First-principles data

* monoclinic IrCo5 (C2/m), +1.5% axial strain in the [100] direction: PBEsol cell volume per atom 11.2 Å³ per atom
* tetragonal Zn2SSe (P-4m2): PBEsol lattice parameter along the a axis 3.889 Å, cell parameter along the c axis 5.499 Å, volumetric mass density 4.828 g/cc, average nearest-neighbor distance ⟨dNN⟩ 2.361 Å
* tetragonal GeSb2Se2Te2 (I-4m2): SCAN computed energy band gap 0.00 eV
* tetragonal SnSi2C3 (I-4m2), -1.2% isotropic strain within the (001) plane: MACE-MPA-0+D3(BJ) (machine-learned potential) strain-induced change in total energy 2.925 meV per atom, mean in-plane normal stress in the tension-positive convention -3.312 GPa
* rhombohedral Sc5N4P (R-3m), +1.5% isotropic strain within the (11-20) plane: PBE cell parameter along the c axis 42.43 Å, volumetric mass density 4.002 g/cc, average nearest-neighbor distance ⟨dNN⟩ 2.273 Å, shortest bond length from P to its first coordination sphere 2.680 Å, distance from phosphorus to the furthest atom in its first coordination sphere 2.685 Å, perpendicular strain ε⊥ along the (11-20) normal -1.022 %
* K4SnO4 (P-1), -1.5% biaxial strain in the (001) plane, other dimensions held: PBEsol average electron effective mass 0.46 m₀
* cubic Ti (Im-3m): r2SCAN density of states within about 0.2 eV of the Fermi energy 1.240 states/eV per atom, mean Fermi velocity ⟨vF⟩ 3.445 10⁵ m/s, spin polarisation near the Fermi level 11.01 %, Hill shear modulus 11.27 GPa, E_VRH 32.60 GPa, elastic constant C11 137.6 GPa; vs experiment: shear modulus 15.3 GPa (β (bcc), 1273 K, average computed from measured single-crystal constants); Ti (P63/mmc): Young's modulus 103 GPa (in compression)
* tetragonal SrPbTi2O6 (P4/mmm), +1.5% isotropic strain within the (001) plane: r2SCAN cell volume per atom 12.3 Å³ per atom
* Ti3Hf2C2N3 (Imm2): LAK (remark: doubtful: it includes the strain energy of another functional's geometry) formation enthalpy -1.50 eV per atom
* zinc-blende AlAs (F-43m), +4.5% shear strain between [110] and [001]: PBE computed minimum vertical band gap 1.521 eV; vs experiment: unstrained AlAs (F-43m): smallest direct gap 3.0 eV (approximate)
* tetragonal MgGeO2 (P4mm): rev-vdW-DF2 cell volume per atom 15.5 Å³ per atom
* ZrWO5 (I4mm): r2SCAN average electron effective mass 0.48 m₀